Calculations on a sheet of HfZrS4 (+1% biaxial strain in its plane) with PET-MAD-S 1.6 (machine-learned potential) yield an energy relative to the unstrained cell of 2.137 meV/atom and a mean in-plane stress, positive in tension of 0.860 N/m. Calculations on Pb2HfNbO6 (space group P4/mmm, #123) ((100) plane strained biaxially by +2.25%) with DFT (PBE) yield an energy relative to the unstrained cell of 14.11 meV/atom and a mean in-plane stress, positive in tension of 6.856 GPa. With PBEsol+D3(BJ), we obtain for antimony(III) bromide (space group C2/m, #12) (-2.4% [100] uniaxial strain) an energy relative to the unstrained cell of 1.248 meV/atom and a uniaxial stress, positive in tension of -0.530 GPa. Calculations on ordered Cd0.2Hg0.8Te (space group I-4m2, #119) ((100) plane strained biaxially by -0.75%) with PET-OMat-S+D3(BJ) (machine-learned potential) yield an energy relative to the unstrained cell of 0.837 meV/atom and a mean in-plane stress, positive in tension of -0.502 GPa. With PET-MAD-S 1.6 (machine-learned potential), we obtain for ZnCd5Te6 (space group P31m, #157) ((0001) plane strained biaxially by +2%) an energy relative to the unstrained cell of 5.556 meV/atom and a mean in-plane stress, positive in tension of 1.310 GPa. Calculations on ordered In0.25Ga0.75N (space group Cm, #8) ((100) plane strained biaxially by +1.5%) with PET-OMAD-S+D3(BJ) (machine-learned potential) yield an energy relative to the unstrained cell of 6.056 meV/atom and a mean in-plane stress, positive in tension of 5.174 GPa. Calculations on ordered Rb0.5K0.5Cl (space group P4/mmm, #123) (+1.5% [100] uniaxial strain) with DFT (PBE) yield an energy relative to the unstrained cell of 0.432 meV/atom and a uniaxial stress, positive in tension of 0.263 GPa. With DFT (PBEsol), we obtain for YSc3AlN5 (space group Cm) (+1% biaxial strain in the (010) plane) an energy relative to the unstrained cell of 2.331 meV/atom and a mean in-plane stress, positive in tension of 3.571 GPa. Calculations on ZrSiC2 (space group R3m, #160) (+2.25% [0001] uniaxial strain) with PET-MAD-S 1.6+D3(BJ) (machine-learned potential) yield an energy relative to the unstrained cell of 6.102 meV/atom and a uniaxial stress, positive in tension of 6.650 GPa. Calculations on ordered PbZr0.5Ti0.5O3 (space group Amm2, #38) ((001) plane strained biaxially by -2.25%) with MACE-MPA-0 (machine-learned potential) yield an energy relative to the unstrained cell of 4.760 meV/atom and a mean in-plane stress, positive in tension of -2.331 GPa. With rigid-ion Morse (force field), we obtain for ordered Mg0.75Zn0.25O (space group C2/m, #12) (strained +2.25% in shear between [100] and [010]) an energy relative to the unstrained cell of 1.461 meV/atom and a shear stress of 2.213 GPa. With PBEsol+D3(BJ), we obtain for ordered In0.5Ga0.5P0.25As0.5Sb0.25 (space group Pmm2, #25) (+0.8% [001] uniaxial strain) an energy relative to the unstrained cell of 0.234 meV/atom and a uniaxial stress, positive in tension of 0.449 GPa. With PET-OMAD-S (machine-learned potential), we obtain for ordered TiPtSi0.5Ge0.5 (space group P-4m2, #115) (-2.4% [100] uniaxial strain) an energy relative to the unstrained cell of 5.412 meV/atom and a uniaxial stress, positive in tension of -4.239 GPa. Calculations on TiSn2S4Se2 (space group P-3m1) (+1.6% biaxial strain in the (0001) plane) with PBE+D3(BJ) yield an energy relative to the unstrained cell of 4.761 meV/atom and a mean in-plane stress, positive in tension of 2.171 GPa. With DFT (PBEsol), we obtain for Ni2GeSi (space group P21/m) (+2% biaxial strain in the (001) plane, other dimensions held) (remark: doubtful) an energy relative to the unstrained cell of 11.84 meV/atom. With DFT-LDA, we obtain for HgZnSe2 (space group P3m1) (+0.8% biaxial strain in the (10-10) plane) an energy relative to the unstrained cell of 0.897 meV/atom and a mean in-plane stress, positive in tension of 0.728 GPa. Calculations on ordered Hf0.25Zr0.25Ti0.5O2 (space group C2/m, #12) (-0.75% [001] uniaxial strain) with CHGNet 0.3.0 (machine-learned potential) yield an energy relative to the unstrained cell of 0.273 meV/atom and a uniaxial stress, positive in tension of -0.969 GPa. With PET-OMat-S (machine-learned potential), we obtain for Co6Pd (space group C2/m, #12) ((001) plane strained biaxially by +1.2%) an energy relative to the unstrained cell of 2.714 meV/atom and a mean in-plane stress, positive in tension of 3.054 GPa. Calculations on rock salt stannous selenide ((001) plane strained biaxially by -1%) with PET-OMat-S (machine-learned potential) yield an energy relative to the unstrained cell of 2.249 meV/atom and a mean in-plane stress, positive in tension of -1.336 GPa. Calculations on CrSi2-type HfSn2 ((0001) in-plane biaxial strain of +2.4%, no out-of-plane cell relaxation) with r²SCAN+SOC (remark: doubtful) yield an energy relative to the unstrained cell of 17.97 meV/atom. With PET-OMat-S (machine-learned potential), we obtain for Mn9InGa2 (space group P-62m, #189) ((0001) plane strained biaxially by +1%) an energy relative to the unstrained cell of 1.151 meV/atom and a mean in-plane stress, positive in tension of 1.155 GPa. With EAM (force field), we obtain for Co3NiFe4 (space group Im-3m, #229) (-4.5% [001] uniaxial strain) an energy relative to the unstrained cell of 4.430 meV/atom and a uniaxial stress, positive in tension of -2.778 GPa. Calculations on ordered Ga0.4Al0.6P0.4As0.6 (space group Cm, #8) ((001) plane strained biaxially by +3.6%) with PET-OMat-S (machine-learned potential) yield an energy relative to the unstrained cell of 20.66 meV/atom and a mean in-plane stress, positive in tension of 3.955 GPa. With MACE-MPA-0 (machine-learned potential), we obtain for ordered CdS0.4Se0.2Te0.4 (space group R3m, #160) ((0001) in-plane biaxial strain of +2%, no out-of-plane cell relaxation) an energy relative to the unstrained cell of 6.945 meV/atom and a mean in-plane stress, positive in tension of 1.697 GPa.